We ran DFT-PBE on a gold substitutional on mercury (Au_Hg) in CdHgSeTe in #160 (1 in 7) and found that its a is 4.517 angstrom, its c is 22.34 angstrom, its average bond length at the dopant site (4 nearest neighbors) is 2.689 angstrom and its per-atom volume change ΔV/V0 is -1.292 %.
When a neutral Ru vacancy in V2MoRu in Fm-3m (32-atom cell) is calculated with DFT-PBEsol, the near-Fermi-level density of states (DOS, window half-width ≈ 0.4 eV) is 0.649 states/eV per atom.
When a nitrogen substitutional on oxygen (N_O) (next to 4 Be) in Be₃ZnO₄ in #38 (1 in 16) is calculated with DFT-PBE, the a is 2.816 angstrom, the b is 6.770 angstrom, the c is 7.326 angstrom, the average bond length at the dopant site (4 nearest neighbors) is 1.812 angstrom and the per-atom volume change ΔV/V0 is 0.977 %.
When Hf₃TiO₈ in #21 is calculated with DFT-PBE, the a is 5.603 angstrom, the b is 10.43 angstrom and the c is 5.610 angstrom.
When the In₂PAs (11-20) surface in #160 (4.2 Å film) is calculated with PBEsol+D3, the E_vac − E_VBM is 5.3 eV.
We ran PET-OMat-S+D3(BJ) (machine-learned potential) on a sheet of WS2 in P63/mmc (1 layer) and found that its energy of cleavage is 0.5 J/m².
We ran PBE+D3(BJ) on Ga4TeSe2S in P2/m and found that its average spacing between adjacent layers is 8.032 angstrom.
We ran rVV10 on a nanosheet of SnO (tin(II) oxide) in #31 (1 layer) and found that its mean nearest-neighbour (NN) spacing is 2.163 angstrom, its vertical distance between the top and bottom atoms is 2.695 angstrom, its a is 3.426 angstrom and its b is 3.886 angstrom.